| formula | case | method | remark | C_Q(¹⁷O) [MHz] | EFG tensor asymmetry |
|---|---|---|---|---|---|
| a-InGaZnO4 at a low density of 5.24 g/cm³ | O atom (neighbours Ga at 1.75 Å (which has 3 O), Zn at 1.98 Å (5 O), Zn at 2.01 Å (4 O); 3.06 Å from the defect) at an O vacancy (charge +2; the missing O was bonded to 2 Ga and 1 Zn; nearest metals Ga at 2.3 Å, Ga at 2.8 Å, Zn at 3.4 Å and In at 4.0 Å) | LAK on r2SCAN geometries | such values missed their lab check; a learned potential made the glass | -5.23 | 0.75 |